Simulation summary

hexagonal gallium nitride, Al–vacancy complex (Al_Ga–v_Ga), charge -1, spin 1, about C1 symmetry, nucleus: Ga with 4 N at 1.92 to 1.96 Å, 1.92 Å from the atom with the most spin, the 3rd highest in isotropic coupling's size of 3 such
functional: DD-PBE0 on HSE06 geometries
nuclear quadrupole coupling constant (NQCC) of gallium-69: 10.8 MHz
Voronoi spin population of the atom: -0.003 electrons